First-principles data

## rhombohedral Cs2Ge2O3 (space group R-3m, no. 166), on the lattice of Cs2Sn2O3
LDA results
calculated lowest direct band-gap energy E_dir: 0.371 eV

## MnCo2Sn (space group Fm-3m)
revTPSS results
D(E) averaged from about 0.2 eV below to about 0.2 eV above E_F: 0.354 states/eV per atom
average v_F: 5.164 10⁵ m/s
spin polarisation in the vicinity of the Fermi level: 70.15 %
largest local spin magnetic moment μ_spin: 3.176 μB
observed: ordered moment 3.6 μB (L2_1, for Mn)